* CdZn7Se2Te6 (Pmm2), +0.8% biaxial strain in the (010) plane: PBEsol theoretical minimum direct energy gap 0.861 eV
* cubic rubidium hexafluorotantalate (Fm-3m, no. 225), uniaxial strain ε = -1% along [001]: HISS theoretical minimum direct energy gap 9.890 eV
* Mg3Zn2Se5 (I-4m2), +3% uniaxial strain along [110], other dimensions held: r2SCAN theoretical minimum direct energy gap 2.389 eV
* InGa2Al3As6 (P3m1): r2SCAN+D3(BJ)-ATM theoretical minimum direct energy gap 1.027 eV
* double perovskite tricalcium tungstate, +2.4% (100) biaxial strain, out-of-plane dimension fixed: AM05 theoretical minimum direct energy gap 3.434 eV
* vacancy-ordered double perovskite cesium titanium bromide: HSE06 theoretical minimum direct energy gap 2.875 eV
* trigonal Rb3ClBr2 (P-3m1, no. 164): HSE06 theoretical minimum direct energy gap 5.482 eV
* monoclinic LaAuSe2 (C2/m, no. 12), (001) in-plane biaxial strain of -3%: M05-2X theoretical minimum direct energy gap 4.407 eV
* rhombohedral Sc4Al3N7 (R-3m, no. 166): DD-PBE0+SOC theoretical minimum direct energy gap 2.061 eV
* LiI (P-3m1), +0.5% uniaxial strain along [1-100]: HSE06+D3 theoretical minimum direct energy gap 5.209 eV, strain energy per atom 0.035 meV per atom, tension-positive uniaxial stress 0.060 GPa [experiment: unstrained LiI (Fm-3m): band gap 5.9 eV]
* cubic ordered Hg0.75Mg0.25S (P-43m, no. 215): LDA theoretical minimum direct energy gap 0.230 eV
* In5GaP4Sb2 (C222), -0.5% uniaxial strain along [010]: LDA (remark: doubtful: the gap is so narrow that the bands may be crossed or inverted) theoretical minimum direct energy gap 0.052 eV
* tetragonal CsZnTlF4 (I4mm, no. 107): DD-r2SCANH+SOC theoretical minimum direct energy gap 7.110 eV
* ferroelectric LiNbO3 (R3c), +2% biaxial strain in the (0001) plane, other dimensions held: HSE06 theoretical minimum direct energy gap 5.023 eV [experiment: unstrained LiNbO3 (R3c): smallest direct gap 4.0 eV (single crystal, 298 K, direct transition)]
* rhombohedral AgCNS (R3m, no. 160): DSH theoretical minimum direct energy gap 5.294 eV
* orthorhombic ZnSnPAs (I212121, no. 24): revTPSS theoretical minimum direct energy gap 0.484 eV